silicon-I, Zr$_\text{i}$, charge +2, spin 1, about C3v symmetry, nucleus: Si with 4 Si at 2.34 to 2.46 Å and 1 Zr at 2.85 Å, 2.85 Å from the atom with the most spin, mean of 3 alike; HSE06 (remark: the isotropic part lacks core polarization); isotropic ²⁹Si hyperfine coupling a -5.10 MHz; axial ²⁹Si hyperfine coupling b (A∥ = a + 2b) -6.70 MHz
4H-silicon carbide, Co$_\text{Si}$, 4H polytype, charge -2, spin 3/2, on the hexagonal site of Si, about C3v symmetry, nucleus: Si with 4 C at 1.82 to 1.91 Å, 3.07 Å from the atom with the most spin, mean of 3 alike; HSE06 (remark: the isotropic part lacks core polarization); isotropic ²⁹Si hyperfine coupling a -3.73 MHz; axial ²⁹Si hyperfine coupling b (A∥ = a + 2b) -0.53 MHz